Calculated properties

compound	functional	remark	result
SiGe (001)–MoIr interface	r2SCAN with HSE06 band edges	this method failed its lab check	Schottky barrier to the conduction band 0.86 eV; Schottky barrier to the valence band 0.17 eV
YCu5 (10-10)/orthorhombic BaTiO3 (100) interface	r2SCAN+rVV10 with HSE06 band edges	this method failed a lab check: a barrier's change between two metals on one substrate	Schottky barrier to the conduction band 0.20 eV; Schottky barrier to the valence band 3.31 eV
TaSe3 (10-2)/LaCuO2 (01-12) interface	r2SCAN+rVV10 with HSE06 band edges	this method failed a lab check: a barrier's change between two metals on one substrate	Schottky barrier to the conduction band 2.79 eV; Schottky barrier to the valence band 1.03 eV
ZrN (100)/InGaO3 (10-12) interface	r2SCAN+rVV10 with HSE06 band edges	this method failed a lab check: a barrier's change between two metals on one substrate	Schottky barrier to the conduction band -0.68 eV; Schottky barrier to the valence band 3.98 eV
3C-SiC (001)–TiRu interface	r2SCAN with HSE06 band edges	this method failed its lab check	Schottky barrier to the conduction band 1.32 eV; Schottky barrier to the valence band 0.90 eV
monolayer WSi2N4 on Pd(111)	r2SCAN+rVV10 with HSE06 band edges	this method failed a lab check: a barrier's change between two contacts, against spectra	Schottky barrier to the conduction band 1.317 eV; Schottky barrier to the valence band 1.377 eV
AlGaAs2 (110)–Ca2N interface	r2SCAN with HSE06 band edges	this method failed its lab check	Schottky barrier to the conduction band 0.72 eV; Schottky barrier to the valence band 1.02 eV
ML WSe2/Sn (101) interface	r2SCAN+rVV10 with HSE06 band edges	this method failed a lab check: a barrier's change between two contacts, against spectra	Schottky barrier to the conduction band 0.94 eV; Schottky barrier to the valence band 0.809 eV
SiGe (001)–Cr3Ga interface	r2SCAN with HSE06 band edges	this method failed its lab check	Schottky barrier to the conduction band 0.66 eV; Schottky barrier to the valence band 0.37 eV
I4/mmm Pt2Si(112) on P-4m2 Ga2AsP(100) [zincblende (110)]	r2SCAN+rVV10 with HSE06 band edges	this method failed a lab check: a barrier's change between two metals on one substrate	Schottky barrier to the conduction band 0.97 eV; Schottky barrier to the valence band 0.79 eV
Ga2AsP (001)–NiAs interface	r2SCAN with HSE06 band edges	this method failed a lab check: a barrier's change between two contacts on one III–V crystal; this method failed a lab check: a barrier's change between two nitrides or other such compounds on Si or Ge	Schottky barrier to the conduction band 1.17 eV; Schottky barrier to the valence band 0.64 eV
Si (001)–WGe2 interface	r2SCAN with HSE06 band edges	-	Schottky barrier to the conduction band 0.53 eV; Schottky barrier to the valence band 0.59 eV
GaAs (001)–Zr5Si3 interface	r2SCAN with HSE06 band edges	this method failed a lab check: a barrier's change between two contacts on one III–V crystal; this method failed a lab check: a barrier's change between two nitrides or other such compounds on Si or Ge	Schottky barrier to the conduction band 0.49 eV; Schottky barrier to the valence band 0.73 eV
P63/mmc Ti3Al(0001) on P-3m1 SrMg2As2(0001)	r2SCAN+rVV10 with HSE06 band edges	this method failed a lab check: a barrier's change between two metals on one substrate	Schottky barrier to the conduction band 0.35 eV; Schottky barrier to the valence band 1.50 eV
P-6m2 WN(0001) on P3221 SiO2(01-11)	r2SCAN+rVV10 with HSE06 band edges	this method failed a lab check: a barrier's change between two metals on one substrate	Schottky barrier to the conduction band 3.29 eV; Schottky barrier to the valence band 4.57 eV
monolayer SnSe on Tl(0001)	r2SCAN+rVV10 with HSE06 band edges	this method failed a lab check: a barrier's change between two contacts, against spectra	Schottky barrier to the conduction band 0.441 eV; Schottky barrier to the valence band 1.104 eV
MgF2 (110)–Al (111) interface	r2SCAN+rVV10 with HSE06 band edges	-	Schottky barrier to the conduction band 2.22 eV
Cmcm ZrSi(010) on Fd-3m La2Hf2O7(110)	r2SCAN+rVV10 with HSE06 band edges	this method failed a lab check: a barrier's change between two metals on one substrate	Schottky barrier to the conduction band 2.29 eV; Schottky barrier to the valence band 3.61 eV
diamond (111)–TiIr interface	r2SCAN with HSE06 band edges	this method failed its lab check	Schottky barrier to the conduction band 3.90 eV; Schottky barrier to the valence band 1.39 eV
ML h-BN/Pb (110) interface	r2SCAN+rVV10 with HSE06 band edges	-	Schottky barrier to the conduction band 2.412 eV; Schottky barrier to the valence band 3.209 eV
TaV2 on ZnO(10-10)	r2SCAN with HSE06 band edges	this method failed its lab check	Schottky barrier to the conduction band -0.19 eV; Schottky barrier to the valence band 2.69 eV
ZnO (10-10)–ZrOs interface	r2SCAN with HSE06 band edges	this method failed its lab check	Schottky barrier to the conduction band -0.44 eV; Schottky barrier to the valence band 2.94 eV
TaO2 (100)/Ca2SiO4 (010) interface	r2SCAN+rVV10 with HSE06 band edges	this method failed a lab check: a barrier's change between two metals on one substrate	Schottky barrier to the conduction band 1.76 eV; Schottky barrier to the valence band 4.17 eV
PdIn on AlGaN2(000-1)	r2SCAN with HSE06 band edges	this method failed its lab check	Schottky barrier to the conduction band 3.00 eV; Schottky barrier to the valence band 1.19 eV
AlB2-type YSi2 (11-20)/hexagonal MoTe2 (0001) interface	r2SCAN+rVV10 with HSE06 band edges	this method failed a lab check: a barrier's change between two metals on one substrate	Schottky barrier to the conduction band 0.21 eV; Schottky barrier to the valence band 1.00 eV
Ta2B (101)/ScAlN2 (100) [wurtzite (11-20)] interface	r2SCAN+rVV10 with HSE06 band edges	this method failed a lab check: a barrier's change between two metals on one substrate	Schottky barrier to the conduction band 1.70 eV; Schottky barrier to the valence band 2.51 eV
I4/mcm CuAl2(101) on P21/c HfO2(111)	r2SCAN+rVV10 with HSE06 band edges	this method failed a lab check: a barrier's change between two metals on one substrate	Schottky barrier to the conduction band 0.96 eV; Schottky barrier to the valence band 4.70 eV
c-BN (110)–Hf3Rh5 interface	r2SCAN with HSE06 band edges	this method failed its lab check	Schottky barrier to the conduction band 2.57 eV; Schottky barrier to the valence band 3.21 eV
Cu (110)/Sr2SnS4 (010) interface	r2SCAN+rVV10 with HSE06 band edges	this method failed a lab check: a barrier's change between two metals on one substrate	Schottky barrier to the conduction band 0.96 eV; Schottky barrier to the valence band 2.62 eV
β-gallia-structured Al2O3 (100)–Fe (110) interface	r2SCAN+rVV10 with HSE06 band edges	-	Schottky barrier to the conduction band 2.34 eV
3C-SiC (001)–V3Ge interface	r2SCAN with HSE06 band edges	this method failed its lab check	Schottky barrier to the conduction band 0.32 eV; Schottky barrier to the valence band 1.91 eV
β-Ga2O3 (010)–VNi2 interface	r2SCAN with HSE06 band edges	this method failed its lab check	Schottky barrier to the conduction band 0.40 eV; Schottky barrier to the valence band 3.79 eV